First-principles data

At the HSE06 level, a (010) slab of Cu3Ni2Pt (Cm, monoclinic) (thickness t = 3.9 Å) (remark: doubtful) shows a work function of 4.38 eV. According to MGGAC, a (001) slab of Al8Au (I4/mmm, tetragonal) (thickness t = 4.0 Å) has a work function of 4.58 eV. At the LDA level, a (11-20) slab of CNTa2 (P-6m2, hexagonal) (thickness t = 4.5 Å) shows a work function of 4.01 eV. At the LDA level, a (001) slab of Au2Ni4Si7 (C2/m, monoclinic) (thickness t = 22.4 Å) shows a work function of 4.90 eV. According to SG4, the (101) surface of SrNi4Sn2 (I4/mcm) (13.7 Å film) has a work function of 3.54 eV. At the PBEsol level, the (11-20) surface of SrYAu2Zn2 (P-3m1) (9.1 Å film) shows a work function of 3.44 eV. At the LDA level, the (010) surface of LiAs (P21/c) (10.5 Å film) shows a work function of 4.40 eV. According to LDA, a (100) slab of CaPRu (P4/nmm, tetragonal) (thickness t = 12.1 Å) has a work function of 3.26 eV.